## Ga2AlP3 (Cm), Cm order with 44% unlike pairs
PET-OMat-S (machine-learned potential) results
V/N: 21 Å3/atom

## KNaLiNiO2 (I-4m2)
r²SCAN results
net spin moment: 0.2 Bohr magnetons per atom

## Cr2OSBr2 (Pmmn), under an applied pressure of 1 GPa
vdW-DF-cx results
net spin moment: 1.0 Bohr magnetons per atom

## Ta4NbW5 (P4/mmm)
PET-OMat-S (machine-learned potential) results
V/N: 17 Å3/atom

## Tl2NbO3F (I4mm)
r²SCAN results
remark: doubtful
minimum first-shell coordination distance d_min of Nb: 1.819 Å

## Y3InAlN5 (R3m)
revTPSS results
harmonic mean of the directional hole effective masses: 0.614 m₀

## ScIr2Al (Fm-3m), with the lattice vectors of ScIr2Cd
r²SCAN results
average nearest-neighbor distance: 2.785 Å
⟨dNN⟩ (Al site, 8-fold coordination): 2.785 Å

## Nb2O5 (Pbam)
GLLB-SC results
remark: doubtful
harmonic mean of the directional hole effective masses: 4.947 m₀

## α-disodium carbonate, (0001) biaxial strain, ε = -1%
BEEF-vdW results
E_strain: 1.259 meV atom⁻¹
half-trace of the in-plane stress tensor (compression negative): -1.371 GPa

## YRh2P2 (P4/nmm)
EV93 results
density of electronic states g(E) within roughly 0.2 eV on either side of the Fermi level: 0.506 states/eV per atom

## C10H14O4Pt (P-1)
HSE06+D3 results
remark: doubtful
average electron effective mass: 2.53 m₀

## C5FeS5 (C2/c)
r2SCAN+rVV10 results
crystal density: 1.857 g/cm3
average nearest-neighbor distance: 1.564 Å
unit-cell edge length a: 13.31 Å
b-axis lattice constant: 7.455 Å
unit-cell parameter c: 10.70 Å
β (conventional cell): 111.5 °